SrB2PtO6 (space group R-3, no. 148), -3.6% (0001) biaxial strain, out-of-plane dimension fixed
functional: SevenNet-0 (machine-learned potential)
strain energy per atom: 29.91 meV atom⁻¹
average in-plane stress (σ_xx + σ_yy)/2 (tensile > 0): -11.91 GPa

Ta6FeAlGa (space group P-6, no. 174), +0.5% uniaxial strain parallel to [0001]
functional: PBEsol+DMFT
computed band gap: 0.00 eV